First-principles data

* 4H-silicon carbide, As_{C} center, 4H phase, 1×10²⁰ cm⁻³ defects on C h sites, charge state +1, at 300 K, within the RTA, without free-carrier scattering: PBEsol (partly with r2SCAN force constants) + T-matrix and Boltzmann transport (remark: the same calculation in r2SCAN missed its lab check on dopants that give free carriers; the defect's scattering is probably a little low) cut-off frequency below which phonon modes account for 50% of the lattice heat conduction 2.6 THz, cutoff phonon mean free path for 50% accumulation of κ_lat 1500 nm